r²SCAN predicts that CsAuIBr2 (space group Fmmm) (remark: doubtful: it includes the strain energy of another functional's geometry) has a ΔH_mix relative to CsAuBr3 (I4/mmm) and CsAuI3 (I4/mmm) of 0.817 meV atom⁻¹.